DFT results

NiAu4Zn3 [P4/mmm], (110) facet, 8.8 Å thick layer | AM05 (remark: doubtful) | density of electronic states g(E) within roughly 0.2 eV on either side of the Fermi level 0.403 states/eV per atom
V5Ru6Zn [Cmmm], (010) facet, 12.6 Å thick layer | r2SCAN+SOC | density of electronic states g(E) within roughly 0.2 eV on either side of the Fermi level 0.814 states/eV per atom
SrCa2Au3 [P4/mmm], (101) facet, 13.8 Å thick layer | DFT (LDA) | density of electronic states g(E) within roughly 0.2 eV on either side of the Fermi level 0.674 states/eV per atom
La2Ir2Cu [Immm], (100) surface, 8.6 Å film | DFT-PBEsol (remark: doubtful) | density of electronic states g(E) within roughly 0.2 eV on either side of the Fermi level 0.703 states/eV per atom
BaCrS3 [P63/mmc], (10-10) facet, 22.8 Å thick layer | DFT-HSE06 | density of electronic states g(E) within roughly 0.2 eV on either side of the Fermi level 0.110 states/eV per atom | spin polarization near the Fermi level 73.52 % | largest local magnetic moment (spin contribution) 2.414 Bohr magnetons
SrRh2Zn [R-3m], (10-10) facet, 7.6 Å thick layer | DFT-HSE06 | density of electronic states g(E) within roughly 0.2 eV on either side of the Fermi level 0.508 states/eV per atom
La2RuIr3 [P63/mmc], (10-10) facet, 9.4 Å thick layer | DFT-HSE06 | density of electronic states g(E) within roughly 0.2 eV on either side of the Fermi level 0.399 states/eV per atom
Ti2NbZn [I4/mmm], (100) facet, 7.9 Å thick layer | DFT-PBEsol | density of electronic states g(E) within roughly 0.2 eV on either side of the Fermi level 1.328 states/eV per atom
Zr8Cu [I4/mmm], (001) facet, 8.4 Å thick layer | DFT-HSE06 | density of electronic states g(E) within roughly 0.2 eV on either side of the Fermi level 0.629 states/eV per atom
Y5Cu4Al [P4/mmm] | SG4 | density of electronic states g(E) within roughly 0.2 eV on either side of the Fermi level 0.616 states/eV per atom
Ti2V2C3 [C2/m], (010) facet, 7.5 Å thick layer | HISS | density of electronic states g(E) within roughly 0.2 eV on either side of the Fermi level 0.276 states/eV per atom
CeCu2Si2, (100)-oriented film, ≈8 Å thick, Ce → Y substitution at the outermost Ce sites | HSE12s | density of electronic states g(E) within roughly 0.2 eV on either side of the Fermi level 0.446 states/eV per atom
PdPtSb2 [P-3m1], (10-10) facet, 14.3 Å thick layer | DFT (LDA) | density of electronic states g(E) within roughly 0.2 eV on either side of the Fermi level 0.417 states/eV per atom
Zr4WZn3 [P4/mmm], (110) facet, 9.5 Å thick layer | DFT-HSE06 | density of electronic states g(E) within roughly 0.2 eV on either side of the Fermi level 0.652 states/eV per atom
MgScRhPd [F-43m], (110) surface, 8.9 Å film | DFT-PBEsol (remark: doubtful) | density of electronic states g(E) within roughly 0.2 eV on either side of the Fermi level 0.482 states/eV per atom
CaAu2AgZn2 [P-3m1] | HSE12s | density of electronic states g(E) within roughly 0.2 eV on either side of the Fermi level 0.321 states/eV per atom
Fe5Co [P-3m1], (11-20) facet, 7.9 Å thick layer | HSE12s | density of electronic states g(E) within roughly 0.2 eV on either side of the Fermi level 0.271 states/eV per atom | spin polarization near the Fermi level -1.05 % | largest local magnetic moment (spin contribution) 3.328 Bohr magnetons
SrSn2Ge2 [P-3m1], (10-11) facet, 10.6 Å thick layer | DFT-PBEsol (remark: doubtful) | density of electronic states g(E) within roughly 0.2 eV on either side of the Fermi level 0.406 states/eV per atom
Sr2MgZn [P4/mmm] | rev-vdW-DF2 | density of electronic states g(E) within roughly 0.2 eV on either side of the Fermi level 0.742 states/eV per atom | average electron speed at the Fermi level 4.410 10⁵ m/s
PrCu2Ge2 [I4/mmm] | PBEsol+U | density of electronic states g(E) within roughly 0.2 eV on either side of the Fermi level 0.248 states/eV per atom | spin polarization near the Fermi level -0.18 % | largest local magnetic moment (spin contribution) 1.994 Bohr magnetons; vs measured: ordered moment 2.53 μB (for Pr)
CoNiW2P4 [P-3m1] | HISS | density of electronic states g(E) within roughly 0.2 eV on either side of the Fermi level 0.227 states/eV per atom
Fe2Pt, (001)-oriented film, ≈11 Å thick, Fe → Ni substitution at the outermost Fe sites | DFT-r2SCAN | density of electronic states g(E) within roughly 0.2 eV on either side of the Fermi level 0.708 states/eV per atom | spin polarization near the Fermi level -58.04 % | largest local magnetic moment (spin contribution) 3.147 Bohr magnetons
CoCrP2 [P21/m], (010) facet, 9.2 Å thick layer | DFT (LDA) | density of electronic states g(E) within roughly 0.2 eV on either side of the Fermi level 0.851 states/eV per atom | spin polarization near the Fermi level 4.11 % | largest local magnetic moment (spin contribution) 1.154 Bohr magnetons
NbMo2 [I4/mmm], (110) facet, 11.2 Å thick layer | BLYP (remark: doubtful) | density of electronic states g(E) within roughly 0.2 eV on either side of the Fermi level 0.717 states/eV per atom
Zr2TaTe6 [C2/m], sheet, 1 layer | r2SCAN+D3(BJ) | density of electronic states g(E) within roughly 0.2 eV on either side of the Fermi level 0.452 states/eV per atom
Sr2In3Bi2 [C2/m], (110) surface, 4.7 Å film | N12 (remark: doubtful) | density of electronic states g(E) within roughly 0.2 eV on either side of the Fermi level 0.443 states/eV per atom
Ba2AuCu [Fm-3m] | DFT-HSE06 | density of electronic states g(E) within roughly 0.2 eV on either side of the Fermi level 0.791 states/eV per atom | average electron speed at the Fermi level 5.796 10⁵ m/s
MgRu2Sn2 [P4/mbm], (100) facet, 3.7 Å thick layer | r2SCAN+SOC (remark: doubtful) | density of electronic states g(E) within roughly 0.2 eV on either side of the Fermi level 0.679 states/eV per atom
Mo3GeSi5 [Imm2] | DFT-r2SCAN | density of electronic states g(E) within roughly 0.2 eV on either side of the Fermi level 0.071 states/eV per atom
YScGe2 [Pmc21], (010) facet, 11.1 Å thick layer | r2SCAN+D3(BJ)-ATM | density of electronic states g(E) within roughly 0.2 eV on either side of the Fermi level 0.645 states/eV per atom
VSn2Se6 [R-3], nanosheet, number of layers: 2 | DFT-r2SCAN (remark: not the ground state; doubtful) | density of electronic states g(E) within roughly 0.2 eV on either side of the Fermi level 0.271 states/eV per atom
Mg4Au2Sn [R-3m] | r2SCAN+SOC | density of electronic states g(E) within roughly 0.2 eV on either side of the Fermi level 0.311 states/eV per atom